Calculated properties

When the (11-21)[1-100] symmetric tilt grain boundary of hcp Hf is calculated with DFT-r2SCAN, the minimum Hf-Hf distance is 2.97 Å.
We ran DFT-r2SCAN on the Σ51 (551)[1-10] symmetric tilt grain boundary in rock-salt HfN (remark: a lower structure may exist) and found that its minimum Hf-Hf distance is 2.90 Å, its closest Hf-N approach is 2.10 Å and its minimum N-N distance is 3.00 Å.